Calculated properties

[DFT-r2SCAN] Au2Li2Si (C2/m): density = 9.34 g/cm³, energy above competing phases = 29 meV/atom, cohesive energy = 3.37 eV/atom, states at Fermi level = 0.23 per eV per atom
[r2SCAN+rVV10] Cs2NiI6 (P-3m1): density = 5.08 g/cm³, energy above competing phases = 113 meV/atom, cohesive energy = 2.51 eV/atom